Calculated properties

We ran r²SCAN on ordered Sn1.5Ge0.5SiN4 (Pm) (ε_biax = +1.5% in the (100) plane) (remark: doubtful) and found that its harmonic average of the effective mass of holes over crystal directions is 1.770 m0.
We ran GGA-PBEsol on rhombohedral aluminum trifluoride (remark: doubtful) and found that its harmonic average of the effective mass of holes over crystal directions is 4.960 m0.
When CdZnPt2F12 (P-1) (-4.5% biaxial strain in the (001) plane) is calculated with GLLB-SC (remark: doubtful), the harmonic average of the effective mass of holes over crystal directions is 4.616 m0.
When Y2ScAlO6 (P4/mmm) is calculated with mBJ, the harmonic average of the effective mass of holes over crystal directions is 1.191 m0.